DFT results

Crystal & Space group & Theory & DOS within ~0.4 eV of E$_{F}$ [states/eV per atom] \\
\hline
Mo4Al4B15C & Cm & r2SCAN+SOC & 0.267 \\